According to PBEsol ΔSCF on r2SCAN+rVV10 geometries, a surface Mo atom (bonded to 2 O and 10 Mo, and to Cl of the adsorbate; 1.1 Å below the adsorbate-free surface's top heavy atom; one of 2 alike) beside reacted WCl5 (split into Cl4W (on Mo and O) and Cl (on Mo)) on Mo(110), with half a layer of O in threefold hollows (2×1) (coverage 0.89 per nm²) (remark: its lab check passed, but had no case like this; other products may be lower) has a Mo 3d5/2 core-level binding energy relative to EF (calibrated against one experimental peak) of 228.24 eV and a Mo 3d5/2 CLS relative to the substrate component of 0.34 eV.